First-principles data

trigonal Na2HfAs2 in P-3m1 | PET-OMat-S (machine-learned potential) | Hill shear modulus 20.42 GPa | Hill Young's modulus E_H 49.31 GPa | C11 77.04 GPa | C12 27.04 GPa | C13 20.74 GPa | C33 21.48 GPa